| Formula | Space group | Case | Method | Remark | Result |
|---|---|---|---|---|---|
| PdRbCsH4 | P-4n2, tetragonal | - | SevenNet-l3i5 (machine-learned potential) | - | bulk modulus 11 GPa |
| ZnCsBr3(001) | C2/m, monoclinic | 17.4 Å film | DFT (LDA) | - | surface energy 0.1 J/m2 |
| ordered AgInS0.5Te1.5 | C2, monoclinic | - | PET-OMat-S (machine-learned potential) | - | shear modulus (Hill average) 13.57 GPa; Young's modulus (Hill average) 36.42 GPa; Poisson's ratio (Hill average) 0.342; longitudinal speed of sound in a polycrystal 3.196 km/s; transverse speed of sound in a polycrystal 1.566 km/s; elastic Debye temperature 164.5 K |
| potassium tetrafluoropalladate(II) (K2PdF4) | C2/m, monoclinic | - | DFT-HSE06 | - | shortest distance between two atoms 1.972 Å |
| Sn3Au5In6Ag | P1, triclinic | neutral gold-on-indium antisite (Au_In) (site 5 of 6), 30-atom cell, from the pure elements | DFT-HSE06 | doubtful: it includes the strain energy of another functional's geometry | formation energy 0.6 eV |
| ordered Ga0.2Al0.8As0.2Sb0.8(100) | Imm2, orthorhombic | 8.6 Å film | vdW-DF3-opt2 | - | electron affinity 4.2 eV |
| VZr2NaF11 | C2/m, monoclinic | chlorine dopant on a fluorine site (Cl_F) (site 4 of 5), 1 in 22 | DFT-HSE06 | - | calculated widest gap near the Fermi level 3.364 eV; calculated gap between filled and empty levels 2.838 eV; net spin moment of the cell 6 μB; largest spin moment on one atom 2.441 μB |
| ordered Hf0.5Zr1.5Pt2AlBi | C2, monoclinic | - | PET-MAD-S 1.6 (machine-learned potential) | - | shear modulus (Hill average) 47.17 GPa; Young's modulus (Hill average) 126.2 GPa; highest zone-centre vibration of the computed cell 308.1 cm⁻¹; energy of mixing from Zr2Pt2AlBi and Hf2Pt2AlBi in the I-42d structure 1.547 meV/atom; Poisson's ratio (Hill average) 0.337; longitudinal speed of sound in a polycrystal 4.175 km/s |
| PdNi2Co2Si10 | Imm2, orthorhombic | - | WC | - | density of states within about 0.4 eV of the Fermi level 0.196 states/eV per atom |
| MnRb2F5 | P4/mmm, tetragonal | neutral rubidium vacancy (V_Rb), 32-atom cell, from the pure elements | DFT-PBEsol | - | formation energy 3.6 eV |
| AlCrSe3 | P21/m, monoclinic | - | rVV10 | - | bulk modulus 30 GPa |
| Sn4Ge2STe5 | P3m1, trigonal | chlorine dopant on a tellurium site (Cl_Te) (site 5 of 5), 1 in 20 | DFT-r2SCAN | - | lattice constant a 4.303 Å; lattice constant c 22.47 Å; mean distance from the doped site to its 6 nearest neighbours 3.255 Å; change in volume per atom -0.430 % |